Compound & Symmetry & Case & Method & Remark & Ionization potential (IP) [eV] \\
\hline
scheelite-type lutetium orthovanadate & I4_1/a, No. 88 & (101) slab, 4.5 Å thick layer & HSE06 hybrid DFT & - & 8.07 \\
Cu2SnCl6 & R3, No. 146 & sheet, 4-layer-thick film & HISS & doubtful & 7.42 \\
CdSn3Se4 & R-3m, No. 166 & (10-10) slab, 6.0 Å thick layer & DFT (PBEsol) & - & 4.78 \\
KO3I & P2_1/m, No. 11 & (100) slab, 8.3 Å thick layer & WC & - & 6.29 \\
MgSn4ZnO6 & - & neutral Mg-on-Sn antisite (site 3 of 4) in a sheet, 36-atom cell & vdW-DF2 & doubtful & 5.37 \\
Si3CGe2 & P3m1, No. 156 & (11-20) slab, 3.6 Å thick layer & DFT-LDA & - & 5.16 \\
AgCuF3 & Pnma, No. 62 & (100) slab, 5.5 Å thick layer & HSE06 hybrid DFT & doubtful & 7.34 \\
MgPb6S7 & C2/m, No. 12 & (001) slab, 9.1 Å thick layer & r2SCAN meta-GGA & - & 4.77 \\
Rb2LiRhBr6 & P-3m1, No. 164 & (10-10) slab, 12.6 Å thick layer & r2SCAN meta-GGA & - & 5.56 \\
Sr2YSbO6 & R-3, No. 148 & (11-20) slab, 11.7 Å thick layer & vdW-DF2 & - & 5.79 \\
BaScAuTe3 & P2_1/m, No. 11 & (001) slab, 9.6 Å thick layer & HSEsol & - & 5.19 \\
Rb2MnI6 & Fm-3m, No. 225 & (111) slab, 12.8 Å thick layer & HSE06 hybrid DFT & - & 6.04 \\
Ga5As4Sb & I-4 & (100) surface, 18.2 Å film & DFT-LDA & - & 4.67 \\
RbAgI2 & I-4m2, No. 119 & (100) slab, 4.5 Å thick layer & r2SCAN meta-GGA & - & 5.59 \\
InGa4PSb4 & R3m & (11-20) surface, 4.3 Å film & HSE06 hybrid DFT & - & 5.36 \\
CaHOF & Pmn2_1, No. 31 & (010) slab, 11.1 Å thick layer & DFT (PBEsol) & - & 6.65 \\